DFT results

## Fe2TiO4 [Imma]
vdW-DF2 results
magnetic moment: 0.00 μB/atom
measured: Fe2TiO4 (spinel, Fd-3m): saturation moment per atom 0.0514 μB

## Sr₂CuO₂Cl₂ [I4/mmm, tetragonal]
HSE06 results
remark: in its own antiferromagnetic order
magnetic moment: 0.00 μB/atom

## GdPd [Cmcm, orthorhombic]
r2SCAN0 results
magnetic moment: 3.79 μB/atom

## rock-salt GdN
BEEF-vdW results
magnetic moment: 3.50 μB/atom
measured: saturation moment per atom 3.5 μB

## La₄FeSb₂S₁₀ [Pbcm, orthorhombic]
r2SCAN+D4 results
remark: in its own antiferromagnetic order
magnetic moment: 0.00 μB/atom

## Ba₂GdInSe₅ [Cmc2₁, orthorhombic]
r2SCAN results
remark: in its own antiferromagnetic order
magnetic moment: 0.00 μB/atom

## rhodochrosite (MnCO3) [R-3c]
revPBE results
remark: in its own antiferromagnetic order
magnetic moment: 0.00 μB/atom

## B2 ZrRu [Pm-3m, cubic]
AM05 results
magnetic moment: 0.00 μB/atom